First-principles data

When FeBiO (P2/c) is calculated with r²SCAN+rVV10, the ΔHf is -0.74 eV per atom.

When orthorhombic CaTiO3 (Pnma) is calculated with DFT-r2SCAN, the highest zone-centre vibrational wavenumber excluding the longitudinal-optical (LO) shift is 813 cm^-1, the position of the strongest Raman peak between 120 and 400 cm⁻¹ is 254 cm^-1, the Raman scattering efficiency of the strongest peak in the 120–400 cm⁻¹ range is 88.3 10⁻⁹ per cm and steradian, the peak area of the strongest Raman mode in the 120–400 cm⁻¹ region normalized to the area of the entire spectrum is 17 % and the total Raman scattering efficiency in the 120–400 cm⁻¹ range (excluding LO modes) is 290.8 10⁻⁹ per cm and steradian.

We ran DFT-r2SCAN on Al₂Ir₆B (Fm3̄m) and found that its density ρ is 16.60 g/cc, its energy relative to competing phases is 87 meV per atom, its cohesive energy (E_coh) is 6.68 eV per atom and its density of states at the Fermi level is 0.45 per eV per atom.

We ran HSE06+D3 on Ho₂CCl₂ (R3̄m) (remark: 4f levels left out) and found that its calculated band-gap energy is 1.61 eV.

When TiGaF₆ (P1̄) is calculated with r²SCAN+U, with HSE06's ε∞, the highest phonon frequency at Γ with the non-analytical term correction is 691 cm^-1 and the zero-frequency birefringence is 0.374.

When the beta-Sr₂SiO₄ (101̄) surface is calculated with DFT-r2SCAN, the surface energy is 0.90 J m-2.

We ran DFT-r2SCAN on CoHfYAs₂ (P6₃mc) and found that its shear modulus G is 74 GPa and its modulus of elasticity in tension is 184 GPa.

When NiGeO₃ (R3̄) is calculated with Boltzmann equation in the hybrid HSE06 (remark: without scattering by spins), the κL anisotropy (max/min) at 300 K from the HSE06 phonon BTE is 1.13, the phonon thermal conductivity κph at 300 K in the direction of poorest heat conduction, calculated with HSE06 is 15.6 W/mK and the direction-averaged lattice thermal conductivity κ_lat at 300 K from the HSE06 phonon BTE is 16.94 W/mK.

We ran DFT-HSE06 on CaSi₂O₅ (Pbam) and found that its lattice thermal conductivity (LTC) along the highest-LTC direction, HSE06-BTE, 300 K is 19.08 W/mK.

We ran r²SCAN+U on V₂Zn₂CuO₈ (P1̄) and found that its ΔHf is -1.95 eV per atom.

We ran Boltzmann equation in r²SCAN+rVV10 on Zn₂SiTe₄ (I4̄2m) and found that its off-diagonal share of the lattice thermal conductivity at 300 K from r2SCAN Boltzmann transport is 1.00 %, its ratio of maximum to minimum directional lattice thermal conductivity at 300 K from the Boltzmann transport equation with the r2SCAN functional is 1.45, its minimum principal component of κph(300 K) from the BTE at the r²SCAN level is 4.73 W/mK, its r2SCAN BTE mode-averaged phonon linewidth normalized by frequency at 300 K is 1.00 % and its direction-averaged lattice thermal conductivity κL at 300 K from dispersion-corrected r2SCAN is 5.43 W/mK.

When CdSiAsP (I2₁2₁2₁) is calculated with DFT-r2SCAN, the e-ph coupling parameter for 0.1 doped holes per atom using the r²SCAN functional is 0.54, the r2SCAN ωln for hole doping of 0.1 per atom is 14.8 meV, the r2SCAN-based critical temperature for superconductivity in anisotropic theory under p-type doping of 0.1 holes per atom is 2.7 K and the r2SCAN superconducting transition temperature at a doping of 0.1 holes per atom is 2.3 K.

When HgTlO (C2/m) is calculated with DFT-HSE06, the volume per atom is 26.3 Å³ per atom.

We ran DFT-r2SCAN on the PtCeSi₂ (131) surface (Cmcm) and found that its surface energy is 1.29 J m-2.

We ran r²SCAN+U+rVV10 on Cu₃K₂Ge₅O₁₄ (P1̄) and found that its shear modulus G is 35 GPa and its modulus of elasticity in tension is 90 GPa.

When VIr5 (Cmmm) is calculated with the Boltzmann equation for a metal (on r²SCAN's electron-phonon coupling, with PBEsol's spin-orbit correction), the electron λ_mfp (300 K, r2SCAN, any SOC correction applied) is 7.0 nm, the intrinsic (phonon-limited) resistivity ρe-ph at T = 300 K (r²SCAN plus SOC correction, if any) is 16.41 μΩ cm, the electrical resistivity of a square nanowire 8 nm wide at 300 K (r2SCAN, with any SOC correction) is 22.3 μΩ cm, the electron transport relaxation time τtr at 300 K (Drude model, r2SCAN, incl. any SOC correction) is 11.4 fs, the ρ_max/ρ_min over crystal directions is 2.62 and the electrical resistivity due to phonon scattering at 300 K along the least resistive direction is 12.07 μΩ cm.